{"formula": "gas-phase reaction In(acac) + H2O → In(OH) + Hacac", "case": "acac: acetylacetonato", "xc": "r2SCAN-D4//PBE0-D3(BJ)", "remark": "not checked against measurements", "ΔH(298 K) of reaction [kJ mol⁻¹]": 71.5}
{"formula": "amorphous Ga-Zn oxide (Ga:Zn = 1:2)", "case": "O atom (bonded to 1 Ga and 3 Zn at 1.94 to 2.11 Å), defect-free, quenched sample 2", "xc": "HSE06 on r2SCAN geometries", "remark": "such values missed their lab check; a learned potential made the glass", "¹⁷O quadrupolar coupling constant C_Q [MHz]": 2.80}
{"formula": "amorphous In-Ga-Zn-O (In:Ga:Zn = 3:1:2)", "case": "O atom (bonded to 1 In and 2 Ga; 3.94 Å from the defect) at interstitial H (charge -1; as H on metal; nearest metals In at 1.7 Å, Ga at 1.9 Å, Zn at 2.9 Å, Ga at 3.0 Å and Ga at 3.2 Å)", "xc": "HSE06 on r2SCAN geometries", "remark": "such values missed their lab check; a learned potential made the glass; usually not the lowest form at this charge", "¹⁷O quadrupolar coupling constant C_Q [MHz]": 4.91}
{"formula": "P63mc 4H-SiC with 1.56% substitution of Si by Sb (7.6×10²⁰ cm⁻³)", "case": "periodic array of neutral dopants, site beside 4 C (hexagonal), at the undoped r2SCAN lattice, site symmetry 3m", "xc": "r2SCAN meta-GGA", "remark": "not checked against measurements; another form is close in energy, and other methods may prefer it", "average distance from Sb to its nearest neighbors [Å]": 2.064, "shortest Sb nearest-neighbor distance [Å]": 2.062, "d_max(Sb–NN) [Å]": 2.070, "displacement of the Sb atom from its ideal lattice site [Å]": 0.00, "mean NN distance dNN of the replaced atom (undoped host) [Å]": 1.888, "mean linear strain ε_lin if the fixed-cell constraint were released [%]": 0.240}
{"formula": "organosilicate glass (SiCOH) with two methyl groups to three Si (modelled as Si27C18O45H54)", "case": "reaction Si-O + H2 → Si-H + H-O of one molecule with one Si-O bond, at one 1.61 Å bond picked as typical, with the attacked Si bonded to 4 O, and the leaving O to 2 Si at an angle of 145° to the bond", "xc": "PBE0-D3(BJ) on r2SCAN+rVV10 geometries", "remark": "barely checked against measurements; the glass is a bond-switching model; probably about 0.2 eV too low, to judge by coupled cluster on molecules", "ETS (vs. free gas + empty glass) [eV]": 2.64, "transition-state energy above the molecule's lowest state beside the bond [eV]": 2.75}
{"formula": "amorphous In-Ga-Zn oxide (In:Ga:Zn = 1:3:2)", "case": "In atom (neighbours O at 2.05, 2.07, 2.14, 2.15 and 2.40 Å; nearest metal In at 3.35 Å; 4.3 Å from the defect) at an O vacancy (charge +1; the missing O was bonded to 2 Ga and 1 Zn; nearest metals Ga at 1.7 Å, Ga at 1.8 Å, Zn at 2.0 Å, Ga at 2.7 Å and Zn at 3.4 Å)", "xc": "HSE06 on r2SCAN geometries", "remark": "a learned potential made the glass; this form is never the stable one in HSE06", "integrated s spin density within the atom's PAW sphere [electrons]": 0.002, "p-electron spin moment of the atom within its PAW sphere [electrons]": 0.001, "d-projected spin population within the atomic PAW sphere [electrons]": 0.000}
{"formula": "Si", "sg": "Fd-3m, cubic", "case": "titanium interstitial at the 30° Shockley partial, Burgers vector 1/6⟨112⟩, line along ⟨110⟩, glide plane (111), core structure: glide set, with its core atoms paired along the line, one defect per 15.4 Å of line", "xc": "r2SCAN meta-GGA", "Ti nearest-neighbour distance at the dislocation core (q = +1) [Å]": 2.5, "Löwdin atomic charge of Ti at the dislocation core (defect charge state +1) [e]": 0.67, "Hirshfeld μ(Ti), core site, charge state +1 [μ_B]": 1.63, "lowest-energy site to core center distance (q = +1) [Å]": 1.0, "excess Voronoi volume, in the undecorated dislocation core, of the lowest-energy site for defect charge +1 [%]": 4.4}
{"formula": "dissociation of adsorbed N2H4 into adsorbed NH2NH and H on Mo(321)", "xc": "r2SCAN+rVV10//rev-vdW-DF2", "remark": "not checked against measurements", "reaction energy with each species adsorbed separately [eV]": -1.24}
{"formula": "a-In2O3", "case": "In atom (bonded to 5 O; 3.24 Å from the defect) at interstitial H (charge +1; as a hydroxyl; nearest metals In at 2.7 Å, In at 2.8 Å, In at 3.1 Å, In at 3.2 Å and In at 3.2 Å)", "xc": "r2SCAN meta-GGA", "remark": "not checked against measurements; a learned potential made the glass; includes a lasting rearrangement of the glass; without the cell's charged background, about 0.2 eV higher per unit of positive charge; with the core hole its sign may differ", "initial-state In 1s core-level binding energy shift relative to the In average in the defect-free film [eV]": 0.21, "initial-state In 1s core-level shift (CLS) from the same atom's binding energy in the pristine structure [eV]": 0.10}
{"formula": "cubic AsB", "case": "carbon-on-arsenic substitution (CAs), q = -1, no scattering by free electrons or holes", "xc": "HSE06 (partly with r2SCAN force constants) + T-matrix and Boltzmann transport", "remark": "the same calculation in r2SCAN missed its lab check on dopants that give free carriers; from a small supercell, whose images affect the defect strongly", "lattice heat conductivity for 1 × 10¹⁷ defects per cubic centimetre at 300 K [W m⁻¹ K⁻¹]": 1600, "phononic thermal conductivity at 300 K with 1 × 10¹⁸ defects per cubic centimeter [W m⁻¹ K⁻¹]": 1410, "lattice thermal conductivity at 300 K for a defect concentration of 1 × 10¹⁹ cm⁻³ [W m⁻¹ K⁻¹]": 735, "κL at 300 K with 1 × 10²⁰ defects/cm³ [W m⁻¹ K⁻¹]": 230, "lattice thermal conductivity (LTC) with 1 × 10^21 defects/cm^3 at T = 300 K [W m⁻¹ K⁻¹]": 83.2}
{"formula": "indium aluminum nitride (InAl7N8)", "sg": "Cm, monoclinic", "case": "erbium-on-aluminum substitution (ErAl), ordered compound, not a random alloy, Wyckoff site 2a, 4 × N at d_avg = 1.91 Å", "xc": "r2SCAN meta-GGA", "non-4f unpaired-electron count for net charge +1": 1, "non-4f unpaired-electron count for net charge 0": 0.0}
{"formula": "c-CH2CHCHCHCHCH/Ni(111)", "xc": "RPBE//rev-vdW-DF2", "remark": "the same calculation in rev-vdW-DF2 missed its lab check", "E_form using CH4 gas and H2 gas as references [eV]": 7.17}
{"formula": "polar dissociation of gaseous HfCl3(NiPr2) under electron impact (negative ion: HfCl3⁻, positive ion: rearranged NiPr2⁺)", "xc": "B2GP-PLYP-D3(BJ)//ωB97X-D3(BJ)", "remark": "not checked against measurements", "minimum energy thermochemically required for the reaction at 0 K [eV]": 8.21}
{"formula": "gaseous AlCl2(NEt2)", "case": "name: dichloro(diethylamido)aluminium", "xc": "r2SCAN-D4//ωB97X-D3(BJ)", "remark": "not checked against measurements", "adiabatic ionisation potential (AIP) [eV]": 7.82, "adiabatic EA [eV]": 0.84, "E(neutral) − E(anion) at the anion's equilibrium geometry [eV]": 1.88}
{"formula": "Ti(C7H13BN)Cl3 (solid)", "case": "molecular P21 phase with a 2-formula-unit primitive cell", "xc": "r2SCAN-D4//rev-vdW-DF2", "remark": "the same calculation in rev-vdW-DF2 missed its lab check on differences between like compounds; melting and decomposition are ignored; this method overstates metal-organics' vapor pressures, on average over tenfold", "log10(p_vap/Pa) at 25 °C": 1.1, "log10(p_vap/Pa) at 50 °C": 2.3, "log10(p_vap/Pa) at 100 °C": 4.1, "log10(p_vap/Pa) at 150 °C": 5.5, "subl. temp. (VP = 1 mmHg) [K]": 320}
{"formula": "reaction Ta(N(CH3)2)3(NH2)* → Ta(N(CH3)2)3* + NH2* on N-terminated ε-TaN(10-11)", "xc": "harmonic transition-state theory on r2SCAN+rVV10//rev-vdW-DF2", "remark": "the same calculation in rev-vdW-DF2 missed its lab check on barriers; a much lower path may exist", "log10 k_fwd (s⁻¹) at 200 °C": 0.6, "log10 k_fwd (s⁻¹) at 300 °C": 3.1, "log10 k_fwd (s⁻¹) at 400 °C": 5.0, "log10 of the reverse reaction rate per site in s⁻¹ at unit coverages and 300 °C": -3.1}
{"formula": "an isolated pair of neutral Li and Te atoms", "case": "lowest electronic state found, spin-unrestricted", "xc": "scalar-relativistic r2SCAN", "S² expectation value at an internuclear distance of 1.4 Å": 0.76, "S² expectation value at an internuclear distance of 1.5 Å": 0.76, "S² expectation value at an internuclear distance of 1.6 Å": 0.76, "S² expectation value at an internuclear distance of 1.8 Å": 0.76, "S² expectation value at an internuclear distance of 2 Å": 0.76}
{"formula": "gaseous Co(SiH3)(CO)", "case": "name: carbonyl(silyl)cobalt", "xc": "r2SCAN-D4//ωB97X-D3(BJ)", "remark": "not checked against measurements", "IP_vert [eV]": 8.77, "adiabatic ionisation potential (AIP) [eV]": 7.48, "VEA [eV]": 1.38, "adiabatic EA [eV]": 1.79}
{"formula": "pristine copper (111) substrate", "case": "O atom (bonded to C, and to Cu of the surface) of intact adsorbed HCOOH, surface concentration Γ = 1.14 nm⁻²", "xc": "r2SCAN+rVV10", "O-C bond distance [Å]": 1.22, "adsorbate–substrate bond distance d(O–Cu) [Å]": 2.10, "height above the topmost non-hydrogen atom of the adsorbate-free surface [Å]": 2.2}
{"formula": "the gas-phase reaction P(OMe)3 + NH3 → P(NH2)(OMe)2 + MeOH", "xc": "r2SCAN-D4//PBE0-D3(BJ)", "remark": "not checked against measurements", "ΔH(298 K) of reaction [kJ mol⁻¹]": 38.2}
{"formula": "a-HfO2 with a surface OH coverage of 6.7 per nm²", "case": "reaction [C6H13S]* + HfCl4 → Cl* + [C6H13S]HfCl3 at a full inhibitor layer of hexanethiol (bound by HexSH + OH* → C6H13S* + H2O; 4.2 per nm²), less one molecule per cell,, A = 1.19 nm², P = 10 Pa", "xc": "transition-state theory on ωB97M-V//r2SCAN+rVV10", "remark": "not checked against measurements; a lower path may exist; from a constrained structure, not a true saddle; one patch of a glass that a learned potential made; the products lie above the transition state; the top may be a constrained point on the way into the layer; with estimated vibrations", "decadic logarithm of the rate coefficient in s⁻¹ for reaction out of the adsorbed state at 250 °C": -2.0}
{"formula": "otherwise clean 2×1-reconstructed Si(001) with one P atom at the closest like top site that shares no bond with the site", "case": "reaction SiH3* → SiH2* + H* (decomposition of an adsorbed fragment; the group's H moves to a surface Si atom that is three or more bonds from its site, and its Si atom bonds to a surface Si atom that is two bonds from its site) at the two atoms of one dimer (Si-SiH3 and Si-H), periodic surface cell, 2.36 nm²", "xc": "transition-state theory on HSE06-D3(BJ)//r2SCAN+rVV10", "remark": "r2SCAN+rVV10 missed its lab check on barriers; a bare dimer is flat rather than buckled in some state", "log10(k/s⁻¹) at 400 °C": 5.0, "log10(k/s⁻¹) at 600 °C": 6.7, "log10(k/s⁻¹) at 800 °C": 7.8, "log10(k/s⁻¹) at 1000 °C": 8.5}
{"formula": "gaseous C4H2", "case": "name: butadiyne", "xc": "ωB97M-V//ωB97X-D3(BJ)", "remark": "not checked against measurements; unsure, as CCSD(T) disagrees; the ion is at best metastable", "E(neutral) − E(anion) at the anion's equilibrium geometry [eV]": 0.85}
{"formula": "Si-doped InP (F-43m, 6.25% of P sites substituted, 1.2×10²¹ cm⁻³)", "case": "periodically repeated neutral impurity, at the pure host's r2SCAN+rVV10 lattice constants, SOC not included", "xc": "TASK on r2SCAN geometries", "remark": "not checked against measurements", "hole Fermi energy (Ev − EF) with the acceptors replaced by host atoms and their holes compensated by jellium [eV]": 0.283}
{"formula": "Si4O5N2 (amorphous)", "case": "one CO2 molecule, solute at rest in its lowest-energy site in one amorphous cell, centred 2.72 Å from the nearest atom of the solute-free host, minimum solute–host separation r(C–O) = 2.74 Å", "xc": "r2SCAN+rVV10", "remark": "a learned potential made the glass; for the intact gas, which may also react with the glass", "harmonic wavenumber ν̃ of the 7th highest guest mode in a rigid glass matrix [1/cm]": 100, "harmonic wavenumber ν̃ of the 8th highest guest mode in a rigid glass matrix [1/cm]": 90, "harmonic wavenumber ν̃ of the 9th highest guest mode in a rigid glass matrix [1/cm]": 40}
{"formula": "clean (110) surface of tungsten", "case": "Hf(NO3)4 adsorbed on a full inhibitor layer of acetic acid (bound by AcOH → C2H3O2* + ½ H2; 7.4 per nm²), less one molecule per cell,, A = 1.48 nm², P = 10 Pa", "xc": "transition-state theory on rev-vdW-DF2//r2SCAN+rVV10", "remark": "not checked against measurements; the adsorbed precursor is ionized, so this holds only at about one per cell; with estimated vibrations", "log₁₀ of the equilibrium fractional surface coverage of the undissociated molecule at 250 °C, reactions excluded": -4.7}
{"formula": "monoclinic HfO2(010) between TiN(001) electrodes", "case": "added N atom (bonded to 1 Ti at 1.90 Å and 2 Hf at 1.95 to 2.14 Å; 2.1 Å into the monoclinic HfO2(010) from the electrode's outer plane) at N on O's site (2.1 Å into the monoclinic HfO2(010) from the electrode's outer plane) in a stack", "xc": "r2SCAN ΔSCF", "remark": "atoms' shifts narrowly missed their lab check; one small model of the interface; the stack has a lower, rebuilt form; includes a wider rearrangement of the stack; atoms move off their sites", "N 1s core-electron binding energy (CEBE) from the Fermi level, with one-line calibration to experiment [eV]": 395.82, "N 1s XPS peak shift on the binding-energy scale, measured from the mean position inside the defect-free electrode [eV]": -1.22}
{"formula": "isolated Cr⁰–Ge⁰ atom pair", "case": "ΔE = E_pair − ΣE_atom, lowest electronic state identified", "xc": "scalar-relativistic ωB97M-V", "remark": "not checked against measurements", "potential energy of interaction with the atoms 0.25 Å apart [eV]": 8208.8, "potential energy of interaction with the atoms 0.3 Å apart [eV]": 5330.2, "potential energy of interaction with the atoms 0.35 Å apart [eV]": 3665.1, "potential energy of interaction with the atoms 0.4 Å apart [eV]": 2556.9, "potential energy of interaction with the atoms 0.45 Å apart [eV]": 1765.9, "potential energy of interaction with the atoms 0.5 Å apart [eV]": 1250.6}
{"formula": "second transition state in the aqueous cleavage of the Ge-S bond of Ge(OH)3-SGeH3 (a cluster model of sulfur-passivated germanium) by acid hydrolysis with H3O⁺", "case": "3 further explicit waters, etchant at 1 mol/L, associative path; at this point: Ge-S breaks and H transfer", "xc": "ωB97M-V/SMD//B3LYP-D4", "Ge(central)–S(leaving) Wiberg index": 0.32, "intrinsic atomic orbital partial charge on the central germanium atom [e]": 1.69, "q_IAO(leaving S) [e]": -0.22}
{"formula": "interstitial oxygen in amorphous gallium zinc oxide (Ga:Zn = 2:1)", "case": "charge 0, as a peroxide ion, with O bonded to Ga at 1.89 Å, Ga at 2.00 Å, Zn at 2.45 Å, and O bonded to Zn at 1.97 Å, Ga at 2.07 Å", "xc": "r2SCAN meta-GGA", "remark": "a learned potential made the glass", "d_O–O [Å]": 1.492, "wavenumber of the highest harmonic normal mode of the defect in a frozen host [1/cm]": 861, "average Bader effective charge of the O in question [e]": -0.71}
{"formula": "alpha-quartz O2Si", "sg": "P3221, trigonal", "case": "hydrogen–oxygen complex (H(i)–O(i)), charge 0, C1 symmetry, local vibrational mode: the highest of 2, mainly a stretch of O-H", "xc": "PBEsol at r2SCAN's lattice", "mode frequency (harmonic) [1/cm]": 3342}
{"formula": "pyrrole adsorbed on bare NiSi(010), in the setting Pnma, whose b is the shortest axis", "case": "molecular adsorbate, areal density 0.89 nm⁻²", "xc": "r2SCAN+rVV10", "remark": "the thin slab distorts; the surface is metastable, as it has a lower form", "min. d(C–Ni), adsorbate C to surface Ni [Å]": 2.05, "min. d(C–Si), adsorbate C to surface Si [Å]": 1.93, "min. d(N–Si), adsorbate N to surface Si [Å]": 2.00, "largest change in C-C bond length on adsorption [Å]": 0.192, "largest-magnitude change in C-N bond length on adsorption (signed) [Å]": 0.171, "largest-magnitude change in C-H bond length on adsorption (signed) [Å]": 0.018}